Calculated properties

WC gives TaNbBi2O10 (space group No. 38) an E_form of -1.59 eV atom⁻¹.
DFT-PBEsol predicts that CsK2Au3 (space group No. 123) has an E_form of -0.13 eV atom⁻¹.